First-principles data

1. hexagonal K2NaSb [P6_3/mmc]: DFT (r2SCAN) net magnetic moment μ 0.00 μ_B/atom
2. monoclinic Rb2CuHgCl6 [C2/c]: r2SCAN+rVV10 net magnetic moment μ 0.00 μ_B/atom
3. hexagonal LaZn3N3 [P6_3/m]: hybrid DFT (HSE06) net magnetic moment μ 0.00 μ_B/atom
4. Zr3V5Co [Imma]: DFT (r2SCAN) (remark: the magnetic order is undecided) net magnetic moment μ 0.15 μ_B/atom
5. hexagonal La4NiPtSb4 [P-6m2]: DFT (r2SCAN) net magnetic moment μ 0.00 μ_B/atom
6. monoclinic Na2BeB2O5 [C2/c]: DFT (PBE) net magnetic moment μ 0.00 μ_B/atom
7. TaReN [P4/nmm]: DFT (r2SCAN) net magnetic moment μ 0.00 μ_B/atom
8. tetragonal dicesium telluride [I4_1/amd]: DFT (PBE) net magnetic moment μ 0.00 μ_B/atom
9. rhombohedral FeCo6Cu [R-3m]: DFT (r2SCAN) net magnetic moment μ 1.79 μ_B/atom
10. monoclinic PtIrF8 [C2]: DFT (r2SCAN) net magnetic moment μ 0.10 μ_B/atom
11. Na5Cr2Nb3O10 [P3m1]: DFT (r2SCAN) net magnetic moment μ 0.00 μ_B/atom
12. L12 Fe3Ga: DFT (r2SCAN) net magnetic moment μ 1.81 μ_B/atom
13. orthorhombic Ba2TiReO6 [Cmcm]: r2SCAN+U net magnetic moment μ 0.00 μ_B/atom
14. In2TiBr6 [P-31m]: r2SCAN+rVV10 net magnetic moment μ 0.00 μ_B/atom
15. cubic Sr2MnVO6 [Fm-3m]: PBE+U net magnetic moment μ 0.00 μ_B/atom
16. tetragonal SrLuCuCoO5 [P4mm]: DFT (r2SCAN) net magnetic moment μ 0.00 μ_B/atom
17. BaSiF6 [R-3m]: hybrid DFT (HSE06) net magnetic moment μ 0.00 μ_B/atom
18. hexagonal ZrMn6Ge5Si [P-6m2]: DFT (r2SCAN) net magnetic moment μ 0.00 μ_B/atom
19. triclinic Li2NiGaO4 [P-1]: r2SCAN+U net magnetic moment μ 0.00 μ_B/atom
20. tetragonal potassium yttrium tetrafluoride [I4_1/amd]: optB86b-vdW net magnetic moment μ 0.00 μ_B/atom
21. Cs2NaCeBr6 [Fm-3m]: DFT (r2SCAN) net magnetic moment μ 0.10 μ_B/atom
22. Be3BrF5 [P1]: DFT (r2SCAN) net magnetic moment μ 0.00 μ_B/atom
23. InAsF6 [R-3m]: hybrid DFT (HSE06) net magnetic moment μ 0.00 μ_B/atom
24. cubic PdSi2 [Fm-3m]: DFT (r2SCAN) net magnetic moment μ 0.00 μ_B/atom